DFT results

| Compound | Symmetry | System | Method | Calculated band gap [eV] |
|---|---|---|---|---|
| Y3Pd2Sn3 intermetallic | P-62m | - | HSE06 | 0.00 |
| Ga4AlP4Sb (010) surface | Cm | 7.9 Å slab | HSE06 | 1.74 |